Simulation summary

SiO2 (amorphous, F coverage 4.1 nm⁻²), etch step (*O)2SiF2 + CF4(g) → (*O)SiF3 + *OCF3 (CF4 breaking the Si-O back bond), at the silicon atom that originally has 1.56 and 1.58 Å Si-F bonds and 1.60 and 1.61 Å Si-O bonds, losing the 1.61 Å bond, 1.45 nm² per cell
functional: transition-state theory on RPBE//r2SCAN+rVV10
remark: r2SCAN+rVV10 missed its lab check on barriers; one patch of a glass that a learned potential made; one site of one small amorphous model; the surface is metastable, as it has a lower form
log10 of the reaction rate per free site in s⁻¹ from the gas phase at 1 Torr and 25 °C: -58.2
log10 of the reaction rate per free site in s⁻¹ from the gas phase at 1 Torr and 250 °C: -32.3
log10 of the reaction rate per free site in s⁻¹ from the gas phase at 1 Torr and 600 °C: -18.4

bare Cu(111), O atom (bonded to H and O, and to Cu of the surface) of intact adsorbed H2O2, coverage 1.14 per nm²
functional: PBEsol ΔSCF on r2SCAN+rVV10 geometries
remark: at best metastable, as a reacted form is lower
O 1s BE (vs. EF, one-point calibration to experiment): 533.01 eV

amorphous In-Zn-O with In:Zn = 1:3, O atom (bonded to 3 In and 2 Zn; 3.48 Å from the defect) at interstitial H (charge +1; as a hydroxyl; nearest metals Zn at 2.4 Å, Zn at 2.5 Å, Zn at 2.5 Å, Zn at 2.5 Å and In at 2.6 Å)
functional: LAK on r2SCAN geometries
remark: such values missed their lab check; a learned potential made the glass; the sign means little, as η is near 1
¹⁷O quadrupole coupling constant (C_Q): -1.34 MHz

NH adsorbed on Ru(0001)
functional: rev-vdW-DF2
smallest bond length between N of the adsorbate and Ru of the surface: 2.01 angstrom
length of the N–H bond in the adsorbed state: 1.03 angstrom

Zr(N(CH3)2)Cp adsorbed on Si-terminated ZrSi2(021) (axes c < a < b)
functional: optB88-vdW//rev-vdW-DF2
remark: the same calculation in rev-vdW-DF2 missed its lab check
formation energy w.r.t. Zr(s) + CH4(g) + NH3(g) + H2(g): 3.83 eV

amorphous In-Ga-O with In:Ga = 1:2, Ga atom (bonded to 4 O at 1.81 to 1.87 Å), pristine structure from quench run 2
functional: HSE06 on r2SCAN geometries
remark: such values missed their lab check; a learned potential made the glass
NQCC C_Q for Ga-71: 16.8 MHz

gas-phase reaction NbF4 → NbF3 + F
functional: CCSD(T)//PBE0-D3(BJ)
remark: not checked against measurements; a ground state's spin is unsure
heat of reaction, ΔH, at 298 K: 549.8 kJ mol⁻¹

Ni(EtCp)2 adsorbed on Ni-terminated δ-Ni2Si(100) (axes b < a < c)
functional: detailed balance with unit sticking on rev-vdW-DF2
remark: this method missed its lab check on binding energies
base-10 logarithm of the desorption rate constant in s⁻¹ at 200 °C: -2.2
base-10 logarithm of the desorption rate constant in s⁻¹ at 300 °C: 1.6
base-10 logarithm of the desorption rate constant in s⁻¹ at 400 °C: 4.2